Computed values

Formula & Space group & System & Functional & Electron affinity [eV] \\
\hline
(11-20) wurtzite Si0.5Ge0.5 surface & P63mc & slab thickness 7.8 Å, H-passivated & GGA-PBEsol & 3.1 \\
(010) Ga3As2Sb surface & Imm2 & 18.6 Å thick & r²SCAN & 3.9 \\
LiBiCl4 & C2/m & sheet, 1 layer & PBE+D3 & 4.3 \\
ZnTe & - & (10-10) film, about 11 Å thick, with S for the outermost Te & HSE06@PBE & 3.9 \\
(100) Li2Sr2CTe surface & Pmn21 & 4.1 Å thick & PBE+D3(BJ) & 0.8 \\
(11-20) ordered Mg0.5Zn0.5O surface & R3m & 9.8 Å thick & PBE+D3 & 3.7 \\
BaS & - & (110) film, about 11 Å thick, with Sr for the outermost Ba & GGA-PBEsol & 2.5 \\
(110) B2 cesium hydride surface & - & 21.8 Å thick & r²SCAN & 0.4 \\